Calculated properties

potassium tetratungstate (#5); r²SCAN; E_f -2.35 eV atom⁻¹